Computed values

At the r2SCAN+D4 level, Br2FSb (P2_1) shows a ρ_calc of 4.37 g/cm^3 and an energy above the lowest-energy combination of other phases of 31 meV atom⁻¹.